First-principles data

crystal  system  functional  remark  result
low-density amorphous structure of InGaZnO₄ at 5.53 grams per cubic centimetre  O atom (bonded to 1 In, 1 Ga and 2 Zn; to 2 In, 1 Ga and 1 Zn without the defect; 3.43 Å from the defect) at an O vacancy (charge +2; the missing O was bonded to 1 In, 1 Ga and 1 Zn; nearest metals Ga at 2.0 Å, Zn at 2.1 Å, In at 2.3 Å, Ga at 2.6 Å and Ga at 3.3 Å)  r2SCAN  such values missed their lab check; a learned potential made the glass; includes a lasting rearrangement of the glass; the sign means little, as η is near 1  quadrupole coupling C_Q of ¹⁷O 2.65 MHz; field-gradient asymmetry η 0.93
gaseous MoCl3(OMe)⁺  doublet, cation of: trichloro(methoxo)molybdenum  ωB97X-D3(BJ)  -  shortest Mo-Cl distance (center to ligand) 2.167 Å; longest Mo-Cl distance (center to ligand) 2.178 Å; Mo-O distance 1.758 Å; smallest Cl-Mo-Cl angle 104 degrees; largest Cl-Mo-Cl angle 111 degrees; smallest Cl-Mo-O angle 106 degrees
gaseous La(SH)2  name: bis(sulfanyl)lanthanum  CCSD(T)//ωB97X-D3(BJ)  not checked against measurements; a ground state's spin is unsure  adiabatic electron affinity 1.46 eV; anion vertical detachment energy 1.48 eV
reaction Ru(dmbd)(CO)* → Ru(CO)* + dmbd* on Ru(0001)  dmbd: 2,3-dimethylbutadiene  optB88-vdW//rev-vdW-DF2  the same calculation in rev-vdW-DF2 missed its lab check; no saddle, as the path falls straight to the products  energy of the proposed path's top above the adsorbed reactant 0.67 eV
a-In–Ga–Zn–O with cation ratio In:Ga:Zn = 1:3:2  H atom (neighbours Ga at 1.63 Å (which has 3 O), In at 2.25 Å (4 O); nearest O at 2.75 and 2.75 Å) at an O vacancy holding one H (charge 0; as H on metal; the missing O was bonded to 2 In and 1 Ga; nearest metals In at 1.7 Å, In at 2.0 Å, Ga at 2.2 Å, Zn at 3.4 Å and Zn at 3.5 Å)  HSE06 on r2SCAN geometries  not checked against measurements; a learned potential made the glass; this form is never the stable one in HSE06  isotropic ¹H hyperfine coupling 134 MHz; principal ¹H hyperfine value (smallest in size) 129 MHz; principal ¹H hyperfine value (middle in size) 132 MHz; principal ¹H hyperfine value (largest in size) 142 MHz
an isolated pair of neutral Ne and Rh atoms  lowest electronic state found, classical scattering by the repulsive part of the potential, by centre-of-mass energy  scalar-relativistic PBE0  not checked against measurements  momentum-transfer cross section (at 100 eV) 3.15 Å²; momentum-transfer cross section (at 300 eV) 1.83 Å²; momentum-transfer cross section (at 1000 eV) 0.925 Å²; momentum-transfer cross section (at 3000 eV) 0.435 Å²
the gas-phase dissociative ionization e⁻ + HCOOMe → CH3OCO + H⁺ + 2 e⁻  parent molecule: methyl formate  PBE0-D3(BJ)//ωB97X-D3(BJ)  -  thermochemical threshold energy at 0 K 17.72 eV
TiF₄(a) → TiF₃(a) + F(a) on the Si-terminated (111) face of TiSi₂, Strukturbericht C54  -  r2SCAN+rVV10//rev-vdW-DF2  the same calculation in rev-vdW-DF2 missed its lab check; an earlier saddle may be higher  activation barrier from the adsorbed reactant 0.16 eV; energy of the transition state relative to the gas-phase reactant -0.12 eV
the gas-phase reaction Si(NMe2)3(OEt) → Si(NMe2)3(OH) + C2H4  -  CCSD(T)//PBE0-D3(BJ)  not checked against measurements  activation enthalpy at 298 K (one step) 271.0 kJ/mol
the gas-phase dissociative electron attachment e⁻ + GaMe2(nPr) → GaMe(nPr)⁻ + CH3  -  PBE0-D3(BJ)//ωB97X-D3(BJ)  not checked against measurements  thermochemical threshold energy at 0 K 2.19 eV
α-cristobalite SiO2(101) with 4.9 F per nm², after adsorbing 4.9 HF per nm²  removal of one surface atom as SiF4(g), 1.63 nm² cell  rev-vdW-DF2//r2SCAN+rVV10  not checked against measurements; a rebuilt layer, which a real surface needn't reach; an upper bound  removal energy (at the easiest site found, with any ligands taken from the surface) 2.29 eV
fluorite-type cobalt disilicide  gold incorporated on the cobalt sublattice  PBEsol  not checked against measurements  relaxation volume 11.7 Å³; slope of the formation energy with tensile biaxial strain in the (001) plane -111 meV/%; slope of the formation energy with tensile strain under uniaxial stress along [100] -34 meV/%